When ordered Al2Te2.5S0.5 [No. 8] is calculated with r2SCAN, the mean electron mass is 0.37 electron masses. When a 2D sheet of VSnSe4 (vanadium tin selenide) [No. 12] (2 layers thick) is calculated with HSE06+D3(BJ), the calculated band gap is 0.0 eV. We ran HSE06 on the (11-20) face of W2RuNi2Si4 (tungsten ruthenium nickel silicide) [No. 156] (5.9 Å slab) and found that its work function is 4.6 eV. When a (0001) thin film of AsTe2 (≈11 Å thick, Te → S substitution at the outermost Te sites) is calculated with r2SCAN-L, the work function is 5.6 eV. We ran EAM (force field) on the W-Cu-Pt-Ni compound W2Cu3Pt9Ni2 [No. 42] and found that its transverse speed of sound in a polycrystal is 1.722 km/s and its elastic Debye temperature is 240.2 K. We ran PBEsol+SOC on the (100) face of BaCuGe3 (barium copper germanide) [No. 107] (9.0 Å slab) and found that its work function is 3.6 eV. When the (110) surface of Zr2AuZn [P4/mmm] (4.4 Å film) is calculated with MVS, the calculated band gap is 0.0 eV. When the (010) face of Ti-W compound TiW3 [No. 71] (8.9 Å slab) is calculated with r2SCAN, the mean distance to the nearest neighbour is 2.674 Å, the distance between the film's outermost nuclei is 6.747 Å and the shortest distance between two atoms is 2.643 Å. When a neutral vacant manganese site in Mn-Ni-Zn compound MnNiZn6 [No. 123] (vs. pure elements, 32 atoms/cell) is calculated with r2SCAN, the defect formation energy is 0.6 eV. When the (101) face of La6Sn3O2 (lanthanum tin oxide) [No. 139] (14.3 Å slab) is calculated with r2SCAN, the mean distance to the nearest neighbour is 2.697 Å, the distance between the film's outermost nuclei is 13.62 Å and the shortest distance between two atoms is 2.382 Å. We ran PBEsol on a (001) film of YCoAl2 (about 14 Å thick, with Si for the outermost Al) and found that its work function is 4.3 eV. We ran HSE06 on a copper substitutional on magnesium in MgSc2MnO6 (magnesium scandium manganese oxide) [No. 148] (1 in every 4 substituted) (remark: doubtful) and found that its calculated widest gap near the Fermi level is 2.607 eV. We ran SOGGA on a zirconium substitutional on hafnium in HfTaN2 (hafnium tantalum nitride) [No. 164] (1 in every 9 substituted) and found that its density of states within about 0.4 eV of the Fermi level is 0.406 states/eV per atom. When Ag2SnSe3 (silver tin selenide) [No. 43] is calculated with PET-OMat-S (machine-learned potential), the energy of formation is -0.2 eV per atom. We ran r2SCAN on a chromium substitutional on manganese in Mn-Pt compound MnPt3 [No. 194] (16.7% Cr doping) (remark: doubtful: the cell isn't fully relaxed) and found that its density of states within about 0.4 eV of the Fermi level is 0.873 states/eV per atom, its spin polarisation near the Fermi level is 20.63 %, its net spin moment of the cell is 27.28 μB and its largest spin moment on one atom is 4.091 μB. We ran HSE06 on the (010) face of CsBC2F8 [No. 11] (3.8 Å slab) and found that its calculated band gap is 7.1 eV.